Computed values

compound; space group; system; theory; calculated smallest direct gap [eV]
Ba₂LaNbO₆; C2/m; (0 1 0) facet, 9.2 Å thick layer; PBE; 2.089